With PET-OMAD-S (machine-learned potential), we obtain for Zr2HfC2N (P-3m1, #164) an elastic stiffness coefficient c44 of 178.7 GPa, a Poisson's ratio from the Hill-averaged bulk and shear moduli of 0.222, an aggregate compressional wave velocity VP of 6.977 km s⁻¹, an isotropic aggregate VS of 4.169 km s⁻¹ and a Debye temperature derived from elastic moduli of 595.8 K. With DFT-r2SCAN, we obtain for Na3Nb2BiO9 (P-3m1, #164) a volume of 12.8 Å^3/atom. Calculations on PNO2Cl6 (C2/m, #12) with r²SCAN+D3(BJ) yield an E_f of -0.46 eV per atom. With DFT-r2SCAN, we obtain for AgZn2AlS2O2 (Fmm2, #42) an orientationally averaged effective hole mass (harmonic average) of 0.691 mₑ, a maximum zone-centre vibrational frequency of the computational cell of 716.2 cm⁻¹ and a ΔH_mix relative to AgZn2AlS4 (I-42m) and AgZn2AlO4 (I-42m) of 64.82 meV/atom. With DFT-HSE06, we obtain for Ag3Al (Cmmm, #65) (remark: without LO-TO splitting) a highest Γ-point phonon frequency of 203 cm⁻¹. With AM05, we obtain for ZnHfN2 (R-3m, #166) (remark: doubtful) an electron band mass of 0.48 mₑ. With PET-OMAD-S (machine-learned potential), we obtain for InAs (P6_3/mmc, #194) a maximum zone-centre vibrational frequency of the computational cell of 164.0 cm⁻¹. With DFT-HSE06, we obtain for CaLaPt4 (Immm, #71) a volume of 22.3 Å^3/atom. With DFT-PBEsol, we obtain for Ca2LaNbO6 (R3) (at 16 GPa) (remark: without LO-TO splitting) a highest Γ-point phonon frequency of 770 cm⁻¹. With GFN1-xTB (tight binding), we obtain for GeSi9 (I-4, #82) (remark: without LO-TO splitting) a highest Γ-point phonon frequency of 441 cm⁻¹. With DFT (LDA), we obtain for Cd2Zn2S3Se (Cmm2, #35) a volume of 22.1 Å^3/atom. With DFT-PBEsol, we obtain for Rh3Si (I4/mcm, #140) a room-temperature resistivity of 50.9 uOhm cm.